First-principles data

compound; space group; functional; result
Ni4 Sb1; I4/m; r²SCAN; magnetic moment per atom 0.00 Bohr magnetons per atom
Ba1 O6 Pb1 Ti2; Amm2; r2SCAN+rVV10; V/N 12.7 Å³ per atom